DFT results

Task: estimate the r²SCAN result for the (110) face of ruthenium palladium arsenide (RuPdAs) (F-43m) (10.1-Å-thick slab).
Answer: work function φ 4.7 eV

Q: What does TM give for the (001) face of uranium antimonide (USb) (Fm-3m) (9.1-Å-thick slab)?
A: The work function φ is 3.8 eV.

Task: estimate the PBEsol result for a (110) film of Nb-W-Mo compound NbWMo (approximately 8 Å in thickness, {10-10}-oriented in the parent hexagonal frame, cobalt in place of the outermost tungsten).
Answer: work function φ 3.8 eV

Task: estimate the optB88-vdW result for the (11-20) face of Sr-Mg-Cu-Ga compound SrMgCu2Ga2 (P-3m1) (6.4-Å-thick slab).
Answer: work function φ 4.0 eV